Calculated properties

| Compound | Case | Method | Remark | Binding energy of the occupied level numbered 17 from the HOMO, degenerate sets counted once [eV] | Binding energy of the occupied level numbered 18 from the HOMO, degenerate sets counted once [eV] | Binding energy of the occupied level numbered 19 from the HOMO, degenerate sets counted once [eV] | Binding energy of the occupied level numbered 20 from the HOMO, degenerate sets counted once [eV] | Binding energy of the occupied level numbered 21 from the HOMO, degenerate sets counted once [eV] | Binding energy of the occupied level numbered 22 from the HOMO, degenerate sets counted once [eV] |
|---|---|---|---|---|---|---|---|---|---|
| gaseous PhCF3 | name: trifluoromethylbenzene | G0W0@ωB97X-D3(BJ)//ωB97X-D3(BJ) | not checked against measurements | 20.5 | 20.8 | 23.0 | 24.1 | 25.8 | 27.2 |